gaseous V(NMe2)2, name: bis(dimethylamido)vanadium | PBE0-D3(BJ)//ωB97X-D3(BJ) (remark: not checked against measurements) | first vertical ionization energy 6.41 eV | ionization energy (adiabatic) 6.00 eV | VEA 0.05 eV
diamond cubic Si (Fd-3m), Ca interstitial defect, charge +1, spin 1/2, about C3v symmetry, nucleus: Si with 4 Si at 2.35 to 2.36 Å, 4.56 Å from the atom with the most spin, mean of 3 alike | DD-PBE0 on HSE06 geometries (remark: probably depends on the cell's size) | Voronoi spin population of the atom 0.006 electrons
amorphous 2:1:2 indium-gallium-zinc oxide, O atom (neighbours Zn at 1.95 Å (which has 4 O), In at 2.07 Å (6 O), In at 2.12 Å (5 O); 2.42 Å from the defect) at an O vacancy holding two H (charge +1; as two H on metals; the missing O was bonded to 3 In and 1 Zn; nearest metals In at 2.0 Å, Zn at 2.1 Å, In at 2.3 Å, In at 2.5 Å and Zn at 3.6 Å) | HSE06 on r2SCAN geometries (remark: a learned potential made the glass; the structure isn't a minimum in HSE06; this form is never the stable one in HSE06) | Ns↑ − Ns↓ in the atom's PAW sphere 0.004 electrons | p contribution to the atom's net spin in its projector augmented-wave (PAW) sphere 0.118 electrons
Al (Fm-3m), Al-site As at the (111) ISF, ΔE = E(site) − E(bulk site) | r2SCAN (VASP) (remark: not checked against measurements) | E_seg (hexagonal stacking, 1.2 Å from the fault midplane) -0.104 eV | site energy at 3.5 Å from the fault center (cubic stacking) -0.014 eV | site energy at 5.8 Å from the fault center (cubic stacking) -0.025 eV | site energy at 10.4 Å from the fault center (cubic stacking) 0.008 eV
polar orthorhombic (Pca21) ZrO2 with Mg on 9.38% of the cation sites and compensating vacancies on 4.69% of the O sites, stress-free, one quasi-random Zr29Mg3O61 cell | DFT-LDA (remark: not checked against measurements; a more distorted form of the stress-free polar phase is lower) | bulk modulus (Voigt–Reuss–Hill average) 186 GPa | Hill-averaged shear modulus 80 GPa
amorphous Al2O3 with 7.2 OH/nm², HfCl4 adsorbed on a full inhibitor layer of ethanol (bound by EtOH + OH* → C2H5O* + H2O; 5.4 per nm²), 1.11 nm² slab cell, gas phase at 10 Pa | transition-state theory on ωB97M-V//r2SCAN+rVV10 (remark: not checked against measurements; one patch of a glass that a learned potential made; the slab has a lower form; with estimated vibrations) | log₁₀ of the equilibrium fractional surface coverage of the undissociated molecule at 250 °C, reactions excluded -2.4
wurtzite GaN, substitutional B on the Ga site paired with a N self-interstitial, charge 0, spin 1/2, about Cs symmetry, nucleus: Ga with 4 N at 1.92 to 1.94 Å, 2.97 Å from the atom with the most spin | hybrid DFT (HSE06) (remark: the isotropic part lacks core polarization) | ⁶⁹Ga isotropic hyperfine coupling -35.8 MHz | ⁶⁹Ga anisotropic hyperfine parameter b (A∥ = a + 2b) -0.75 MHz
a-In2O3, H atom (of a hydroxyl; nearest O at 0.996 and 1.80 Å; its O has In at 2.25 Å (which has 5 O), In at 2.30 Å (6 O), In at 2.35 Å (6 O)) at interstitial H (charge +1; as a hydroxyl; nearest metals In at 2.6 Å, In at 2.6 Å, In at 2.9 Å, In at 3.0 Å and In at 3.2 Å) | LAK on r2SCAN geometries (remark: such values missed their lab check, which had only other elements; a learned potential made the glass) | ²H quadrupolar coupling constant (C_Q) 0.205 MHz | EFG asymmetry parameter η 0.07
AsGa (F-43m), 3-layer microtwin on (111), for the two interfaces together | DFT (r2SCAN) (remark: not checked against measurements) | fault energy per unit area 50.4 mJ/m² | unrelaxed fault energy 52.2 mJ/m²
polar Pca2₁ Hf0.5Zr0.5O2 with cation-site fractions of 6.25% Sc and 6.25% Ta, stress-free, one Hf14Zr14Sc2Ta2O64 SQS, homogeneous ferroelectric reversal along the tetragonal-mediated path | r2SCAN+rVV10 (remark: this method missed its lab check; real films switch at far lower fields) | intrinsic coercive field from the maximum slope of the switching path, forward 14.2 MV/cm | Ec,int from the path's maximum slope, backward direction 15.4 MV/cm
Ta at the Σ3 (111)[1-10] symmetric tilt grain boundary in bcc Mo, 1.45 solute atoms per nm² | RPBE (remark: the same calculation in r2SCAN missed its lab check; the solute's site lies off the boundary plane) | solute segregation energy from its most stable site in bulk Mo to the most favourable segregation site (negative for exothermic segregation) 0.03 eV
amorphous InGaZnO4 of low density (5.53 g/cm³), In atom (bonded to 6 O; 3.60 Å from the defect) at an O vacancy holding two H (charge 0; as two H on metals; the missing O was bonded to 3 In and 1 Ga; nearest metals Ga at 1.9 Å, In at 2.3 Å, In at 2.4 Å, In at 2.8 Å and In at 3.6 Å) | DFT (r2SCAN) (remark: such values missed their lab check, which had only other elements; a learned potential made the glass; includes a lasting rearrangement of the glass; the sign means little, as η is near 1) | C_Q (e²qQ/h) of ¹¹⁵In 217 MHz | EFG asymmetry parameter η 0.99
(0001)-oriented 4H-SiC whose topmost Si atoms each carry one OH, reaction O-H* + Hf(NMe2)4 → O-Hf(NMe2)3* + HNMe2 (with further changes of bonds; Hf(NMe2)4 = tetrakis(dimethylamido)hafnium), 0.98 nm² slab cell, gas phase at 10 Pa | transition-state theory on optB88-vdW//r2SCAN+rVV10 (remark: r2SCAN+rVV10 missed its lab check on sticking probabilities; includes a surface proton's move; no saddle was found; on the hexagonally stacked one of this polytype's two terraces; other bonds change too) | log₁₀ of the net reaction rate per surface site (s⁻¹) at 150 °C, side reactions ignored 4.1 | log₁₀ of the net reaction rate per surface site (s⁻¹) at 250 °C, side reactions ignored 4.0 | log₁₀ of the net reaction rate per surface site (s⁻¹) at 350 °C, side reactions ignored 3.0 | log₁₀ of the net reaction rate per surface site (s⁻¹) at 450 °C, side reactions ignored 1.7
surface reaction Ta(HI)NI* → TaNI* + HI* on the N termination of ε-phase TaN(10-11) | r2SCAN+rVV10//rev-vdW-DF2 (remark: this method puts whole depositions too far uphill) | reaction energy with each species adsorbed separately -0.22 eV
low quartz (O2Si), substitutional Zr on the Si site, charge -1, spin 1/2, about C2 symmetry, nucleus: Si with 4 O at 1.58 to 1.63 Å, 3.21 Å from the atom with the most spin, mean of 2 alike | PBEsol on HSE06 geometries (remark: a lower, rearranged state exists; the isotropic part lacks core polarization) | isotropic part of the ²⁹Si hyperfine tensor 3.65 MHz | anisotropic part b of the silicon-29 hyperfine interaction (where A∥ = a + 2b) 0.36 MHz
loss of one H atom from adsorbed CH3C to the surface, forming CH2C* and H*, on Si-terminated WSi2(112) in the tetragonal phase | optB88-vdW//rev-vdW-DF2 (remark: the same calculation in rev-vdW-DF2 missed its lab check) | Ea from the adsorbed reactant 1.29 eV